First-principles data

| Compound | Symmetry | Case | measured | Functional | ρ(300 K) [μΩ cm] |
|---|---|---|---|---|---|
| NbN (niobium mononitride) | Cm, No. 8 | at the lattice parameters of WN | unstrained NbN (fcc, Fm-3m): resistivity 78 μΩ cm | r2SCAN | 39.3 |
| CoRuLaB$_{2}$ | I$\bar{4}$m2, No. 119 | - | - | r2SCAN | 28.3 |
| Cu$_{4}$ZnNb | F$\bar{4}$3m, No. 216 | - | - | r2SCAN | 46.9 |
| YB | Cmcm | - | - | PBEsol | 20.6 |
| ZnNbTi | Imm2, No. 44 | at the lattice parameters of TiNbAl | - | r2SCAN | 36.4 |
| CuAuPd | I4mm, No. 107 | at the lattice parameters of PdAuAg | - | PBEsol | 4.1 |
| BaRh2In | R-3m | - | - | r2SCAN | 52.1 |
| Ru$_{3}$Ir | Cmmm, No. 65 | - | - | PBEsol | 7.1 |
| AuIr$_{3}$ | Cmmm, No. 65 | at the lattice parameters of Pt$_{3}$Au | - | r2SCAN | 32.3 |
| Al$_{3}$CuCa$_{3}$Si$_{2}$ | P$\bar{6}$2m, No. 189 | - | - | r2SCAN | 47.2 |
| GaAgZr$_{2}$ | P4/mmm, No. 123 | - | - | r2SCAN | 33.2 |
| V$_{2}$AsC | P6$_{3}$/mmc, No. 194 | - | resistivity 130 μΩ cm (300 K) | r2SCAN | 29.6 |
| ZnGaLa | C2/m, No. 12 | at the lattice parameters of LaGaAl | - | PBEsol | 78.8 |
| V$_{2}$HfC$_{2}$ | R$\bar{3}$m, No. 166 | - | - | PBEsol | 30.0 |
| hexagonal ZnNb$_2$B$_6$ | P6/mmm, No. 191 | - | - | r2SCAN | 17.9 |
| GaZnZr | C2/m, No. 12 | at the lattice parameters of ZrAuGa | - | PBEsol | 37.2 |